Computed values

Q: What does r2SCAN meta-GGA give for tetragonal potassium tetrafluoroaluminate (KAlF4) (space group I-4m2, no. 119)?
A: The m_h* (harmonic average over directions) is 3.576 m₀.

Task: estimate the DFT (PBEsol) result for orthorhombic Cs2IBr (space group Pmmm, no. 47) (periodic 3/3 multilayer).
Answer: m_h* (harmonic average over directions) 0.966 m₀

Task: estimate the PBEsol+U result for tetragonal Ba2TiSnO6 (space group P4/mmm, no. 123) (remark: doubtful).
Answer: m_h* (harmonic average over directions) 1.082 m₀

Q: What does DFT (PBEsol) give for sinoite (disilicon dinitride oxide)?
A: The m_h* (harmonic average over directions) is 2.342 m₀.

Task: estimate the WC result for MgCd3Se4 (space group P-43m).
Answer: m_h* (harmonic average over directions) 0.220 m₀

Q: What does r2SCAN meta-GGA give for rhombohedral HfSn3Se4S4 (space group R3m, no. 160) (periodic 1/1 multilayer)?
A: The m_h* (harmonic average over directions) is 0.515 m₀.

Task: estimate the r2SCAN meta-GGA result for tetragonal NaAgCl2 (space group P4/nmm, no. 129) (periodic 2/2 multilayer).
Answer: m_h* (harmonic average over directions) 0.755 m₀

Q: What does DFT (PBE) give for monoclinic Pb2HfTiN4 (space group Cm, no. 8) (periodic 1/1 multilayer)?
A: The m_h* (harmonic average over directions) is 0.734 m₀.